Calculated properties

MACE-MPA-0 (machine-learned potential) predicts that Ca6IrAg5 (space group Cmmm, no. 65) has a shear modulus (Hill average) of 17.28 GPa, a Young's modulus (Hill average) of 44.84 GPa, a Poisson's ratio (Hill average) of 0.297, a longitudinal speed of sound in a polycrystal of 3.304 km/s, a transverse speed of sound in a polycrystal of 1.775 km/s and an elastic Debye temperature of 203.1 K.

PET-MAD-S 1.6 (machine-learned potential) predicts that Cd3Hg2Se2Te3 (space group Cm, no. 8) has a shear modulus (Hill average) of 12.04 GPa, a Young's modulus (Hill average) of 32.91 GPa, a Poisson's ratio (Hill average) of 0.366, a longitudinal speed of sound in a polycrystal of 2.970 km/s, a transverse speed of sound in a polycrystal of 1.365 km/s and an elastic Debye temperature of 142.9 K.

MACE-MPA-0 (machine-learned potential) gives Mg2RuSn (space group P6_3/mmc, no. 194) a shear modulus (Hill average) of 30.33 GPa, a Young's modulus (Hill average) of 80.31 GPa, an elastic constant C11 of 139.4 GPa, an elastic constant C12 of 102.9 GPa, an elastic constant C13 of 24.41 GPa and an elastic constant C33 of 124.7 GPa.

MACE-MPA-0 (machine-learned potential) gives LaSc3Co4Ge2Si2 (space group I4mm, no. 107) (remark: doubtful: it relaxed to a cell whose proportions differ from the given one's by over 8%) a shear modulus (Hill average) of 43.64 GPa, a Young's modulus (Hill average) of 110.9 GPa, a highest zone-centre vibration of the computed cell of 356.1 cm⁻¹, an energy of mixing from La2Co2GeSi and Sc2Co2GeSi in the P4mm structure of 33.67 meV/atom, a Poisson's ratio (Hill average) of 0.271 and a longitudinal speed of sound in a polycrystal of 4.904 km/s.

PET-OMat-S (machine-learned potential) predicts that Zr3AuN (space group Pm-3m) has a shear modulus (Hill average) of 66.03 GPa, a Young's modulus (Hill average) of 173.9 GPa, an elastic constant C11 of 266.1 GPa, an elastic constant C12 of 104.1 GPa, an elastic constant C44 of 57.59 GPa and a Poisson's ratio (Hill average) of 0.317.

MACE-MPA-0 (machine-learned potential) predicts that K3Rb2AuO2Te (space group P-4m2, no. 115) has a shear modulus (Hill average) of 11.87 GPa, a Young's modulus (Hill average) of 30.53 GPa, a highest zone-centre vibration of the computed cell of 537.2 cm⁻¹, an energy of mixing from K5AuO2Te and Rb5AuO2Te in the P4/mmm structure of 7.278 meV/atom, a Poisson's ratio (Hill average) of 0.285 and a longitudinal speed of sound in a polycrystal of 3.276 km/s.

MACE-MPA-0 (machine-learned potential) gives La6As2SbBiP2 (space group C2/m, no. 12) a shear modulus (Hill average) of 38.24 GPa, a Young's modulus (Hill average) of 93.91 GPa, a highest zone-centre vibration of the computed cell of 217.3 cm⁻¹, an energy of mixing from La6As2SbBi3 and La6As2SbP3 in the C2/m structure of 39.02 meV/atom, a Poisson's ratio (Hill average) of 0.228 and a longitudinal speed of sound in a polycrystal of 4.214 km/s.

PET-MAD-S 1.6 (machine-learned potential) predicts that La3ScZn4 (space group P4/mmm, no. 123) has a shear modulus (Hill average) of 17.24 GPa, a Young's modulus (Hill average) of 46.36 GPa, an elastic constant C11 of 59.09 GPa, an elastic constant C12 of 39.09 GPa, an elastic constant C13 of 46.60 GPa and an elastic constant C33 of 70.92 GPa.